Calculated properties

DFT-PBEsol run on La2Ni3Ge in P-6m2 finished: formation energy from the elements = -0.5 eV atom⁻¹